DFT results

1. rhombohedral CdZnSi2O6 (space group R3), +2% uniaxial strain along [1-100]: DFT-PBEsol average electron effective mass 0.31 m₀
2. monoclinic AuAlCl4 (space group C2/m): PBE+D3(BJ) average electron effective mass 0.49 m₀
3. orthorhombic CsCu2Cl3 (space group Cmcm), +1.6% biaxial strain in the (001) plane: DFT-PBEsol average electron effective mass 0.40 m₀
4. GeSi2N4 (space group Pm), +1% biaxial strain in the (001) plane: vdW-DF-cx average electron effective mass 0.44 m₀
5. rhombohedral Y2ScInN4 (space group R3m): DFT-PBEsol average electron effective mass 0.36 m₀
6. hexagonal NaInGeS4 (space group P63), at 4 GPa: DFT (LDA) average electron effective mass 0.16 m₀
7. triclinic SnSeS (space group P1), -0.5% biaxial strain in the (001) plane: r2SCAN+D3(BJ) (remark: doubtful) average electron effective mass 0.34 m₀
8. rhombohedral CaCNAs (space group R3m): DFT-PBEsol average electron effective mass 1.39 m₀
9. WMoS2Se2 (space group P-6m2): DFT-PBE average electron effective mass 0.63 m₀
10. tetragonal Ba2ZrPbO6 (space group P4/mmm), +2% uniaxial strain along [001]: DFT (r2SCAN) average electron effective mass 0.21 m₀
11. NaLiAl2O4 (space group Pc): TPSS average electron effective mass 0.44 m₀
12. Sb2SiWO8 (space group Pm): DFT (LDA) average electron effective mass 2.37 m₀